Simulation summary

trigonal NbLiO3, Pt at an interstitial site; r2SCAN (remark: the spin is unsure; a lower state may be missing; the guest may have taken a host atom's site); local moment on the Pt atom (charge +5, in its PAW sphere) 0.37 μB
amorphous gallium zinc oxide with an atomic Ga:Zn ratio of 2:1, Ga atom (bonded to 4 O at 1.84 to 1.87 Å), undefected host, quenched structure no. 5; HSE06 on r²SCAN geometries (remark: such values missed their lab check; a learned potential made the glass); quadrupole coupling C_Q of ⁷¹Ga 11.1 MHz
4H-SiC, pair made of a C-on-Si antisite defect and vanadium incorporated on the Si sublattice, 4H polytype, charge -1, C1 symmetry, local vibrational mode: the highest of 5 found about its light atoms, mostly of atoms other than the defect's C, in a phonon gap; r2SCAN (remark: its lab check passed, but had no case like this; the defect has a further local mode, which wasn't calculated); harmonic wavenumber 708 cm-1; harmonic wavenumber (96-site cell, one k-point) 709 cm-1; harmonic wavenumber (¹³C in place of ¹²C at the defect's C) 707 cm-1
splitting of surface-bound HCOOH into surface-bound HCOO and H on the ruthenium (0001) surface already carrying 1.3 cyclopentadienyl ligands per square nanometer, A = 1.59 nm²; optB88-vdW//rev-vdW-DF2 (remark: the same calculation in rev-vdW-DF2 missed its lab check on clean surfaces' barriers); activation barrier from the adsorbed reactant 0.19 eV; reverse activation barrier from the separately adsorbed products 1.42 eV